First-principles data

2H-MoTe2 (P63/mmc) with S on 2.08% of the Te sites (5.4×10²⁰ cm⁻³), bulk layered crystal, periodic array of neutral dopants, at the undoped r2SCAN+rVV10 lattice, no spin-orbit coupling by HSE06 on r2SCAN+rVV10 geometries (remark: not checked against measurements) => energy of the K conduction valley above the CBM, undoped host 0.176 eV, change on doping in the energy of the conduction valley at K relative to the band edge -0.036 eV, energy of the K valence-band valley below the valence-band maximum in the undoped host 0.052 eV, doped-minus-undoped depth of the valence valley at K below the valence band edge 0.030 eV
2H-MoS2 (space group P63/mmc) with Os replacing 4.17% of the Mo atoms (7.7×10²⁰ cm⁻³), bulk layered crystal, periodic neutral dopants, undoped r2SCAN+rVV10 lattice, site symmetry mm2, no SOC by r2SCAN on r2SCAN+rVV10 geometries (remark: not checked against measurements) => energy of the K conduction valley above the CBM, undoped host 0.064 eV, change on doping in the energy of the conduction valley at K relative to the band edge 0.006 eV
2H-MoTe2 (P63/mmc) with As on 1.56% of the Te sites (4.1×10²⁰ cm⁻³), bulk layered crystal, periodic array of neutral dopants, at the undoped r2SCAN+rVV10 lattice, no spin-orbit coupling by r2SCAN on r2SCAN+rVV10 geometries (remark: not checked against measurements) => energy of the K conduction valley above the CBM, undoped host 0.139 eV, change on doping in the energy of the conduction valley at K relative to the band edge -0.019 eV, energy of the K valence-band valley below the valence-band maximum in the undoped host 0.071 eV, doped-minus-undoped depth of the valence valley at K below the valence band edge 0.052 eV
2H-MoS2 (space group P63/mmc) with As replacing 1.56% of the S atoms (5.8×10²⁰ cm⁻³), bulk layered compound, periodic impurities in the neutral charge state, lattice vectors from r2SCAN+rVV10 before doping, SOC off by r2SCAN on r2SCAN+rVV10 geometries (remark: not checked against measurements) => energy of the K conduction valley above the CBM, undoped host 0.064 eV, change on doping in the energy of the conduction valley at K relative to the band edge 0.010 eV